Calculated properties

Co2Pt in I4_1/amd by PBEsol+DMFT -> largest lasting magnetic moment of any d shell in the paramagnetic regime 1.062 Bohr magnetons, highest instantaneous on-site magnetic moment of the d electrons 1.723 Bohr magnetons, effective mass enhancement 2.477
TaNbN(010) in P2_1/m, 9.3 Å slab by HSE12 -> DOS within ~0.2 eV of E_F 0.272 states/eV per atom